Calculated properties

Hg3Yb (P63/mmc) was studied in PBEsol, where its phonon-limited temperature coefficient of resistivity α (300 K) equals 0.34 % per K.
Within PBEsol, ZnHf4P (I422) is found to have a phonon-limited temperature coefficient of resistivity α (300 K) of 0.36 % per K.